Calculated properties

L10 FeNi (space group P4/mmm), (110) surface, 3.5 Å film | AM05 | net magnetization: 1.8 μ_B/atom
GdInN2 (space group R-3m) | HSE06+D3(BJ) | net magnetization: 1.8 μ_B/atom
L12 Fe3Pd (space group Pm-3m), (111) surface, 8.5 Å film | DFT (PBEsol) | net magnetization: 2.1 μ_B/atom
Na2CoRuO4(010) slab (space group C2/m), 7.6 Å slab | DFT (PBEsol) | net magnetization: 0.5 μ_B/atom
CeRuPO(100) slab (space group P4/nmm), 4.0 Å slab | DFT (PBEsol) | net magnetization: 0.1 μ_B/atom
Cu2Sb-type MnAlGe(001) slab, 5.8 Å slab | r2SCAN meta-GGA | net magnetization: 1.2 μ_B/atom
FePtPd2Ni2 (space group C2), (100) surface, 4.3 Å film | DFT (PBEsol) | net magnetization: 0.9 μ_B/atom
PdNi(10-10) slab (space group P-3m1), 9.2 Å slab | DFT (PBEsol) | net magnetization: 0.5 μ_B/atom
CeLaAl2Si2 (space group Imm2), (010) surface, 8.5 Å film | DFT (PBE) | net magnetization: 0.2 μ_B/atom
hexagonal FeGe(10-10) slab, 10.0 Å slab | DFT (PBE) | net magnetization: 0.8 μ_B/atom
MnNiTe2(11-20) slab (space group R-3m), 3.8 Å slab | AM05 (remark: doubtful) | net magnetization: 0.8 μ_B/atom
B2 CoFe(110) slab, 8.0 Å slab | revPBE | net magnetization: 2.3 μ_B/atom